Calculated properties

At the rev-vdW-DF2//r²SCAN+rVV10 level, the etch step (*Ge)GeF3 + H(g) → *Ge• + GeHF3(g) (H• breaking the last Ge-Ge back bond; once the site has reacted with 2 F2) on Ge(110) covered by 1 ML F (one per top Ge atom) (in-plane supercell area: 1.36 nm2) (remark: not checked against measurements; other bonds change too) shows an energy of reaction between the separated reactants and the separated products of -2.09 eV, a ΔE_rxn (separated reactants → adsorbed products, before desorption) of -2.55 eV and a ΔE_des of the gaseous product of 0.47 eV.

At the RPBE//r²SCAN+rVV10 level, the reaction O-H* + (O)2HfCl2* → (O)3HfCl* + HCl (later ligand exchange; following O-H* + HfCl4 → O-HfCl3* + HCl and then O-H* + O-HfCl3* → (O)2HfCl2* + HCl; the grafted Hf is bonded to two O and one OH of the surface) on hydroxylated alpha-Al₂O₃ (0001) surface with 15.3 bridging OH groups per square nanometre (1.37 nm² simulation cell) (remark: not checked against measurements; may be largely strain) shows a reaction energy ΔE_r to the isolated products of 1.66 eV, a reaction energy, final state = products on the surface before desorption of 1.55 eV and an energy of desorption of the gaseous product of 0.11 eV.

According to optB88-vdW//rev-vdW-DF2, the dissociation of adsorbed AlCl into adsorbed Al and Cl on Rh(100) (remark: this method puts whole depositions too far uphill) has an energy change of the surface reaction, each species adsorbed on its own of 0.15 eV.

According to RPBE//rev-vdW-DF2, the reaction PH2* → PH* + H* on Cu(111) (remark: not checked against measurements) has an energy change of the surface reaction, each species adsorbed on its own of 0.02 eV.

According to RPBE//rev-vdW-DF2, dissociation of adsorbed CH₃NH₂ into CH₃NH* and H* on Al-terminated Ni₂Al₃(101̄1) (remark: not checked against measurements) has an energy change of the surface reaction, each species adsorbed on its own of -0.80 eV.

At the rev-vdW-DF2 level, SiH₂Cl₂* → SiHCl₂* + H* over RuSi(110) in the CsCl structure type, Ru/Si-terminated, carrying 16.5 Ru/nm² (periodic surface cell of 0.97 square nanometres) (remark: not checked against measurements; the program warned about an electronic state; an adsorbed state may be short-lived; it may split as it lands; the surface itself rearranges) shows an energy change of the surface reaction, each species adsorbed on its own of -2.11 eV.

According to ωB97M-V//r²SCAN+rVV10, the etch step (*O)3Si(OH) + HF(g) + NH3(g) → (*O)3SiF + H2O(g) + NH3(g) (HF replacing OH, with NH3 as the proton's relay) on hydroxylated α-cristobalite SiO₂(101) with 4.9 single silanols per nm² (in-plane supercell area: 1.63 nm2) (remark: not checked against measurements) has an energy of reaction between the separated reactants and the separated products of -0.32 eV, a ΔE_rxn (separated reactants → adsorbed products, before desorption) of -1.26 eV and a total desorption energy of both gaseous products of 0.95 eV.

According to r²SCAN+rVV10//rev-vdW-DF2, the reaction W(C6H6)* → W(cyclo[CCHCHCHCHCH])* + H* on W(110) (remark: this method puts whole depositions too far uphill; an adsorbate's ring lies on the surface, and has nearly left its metal) has an energy change of the surface reaction, each species adsorbed on its own of -0.67 eV.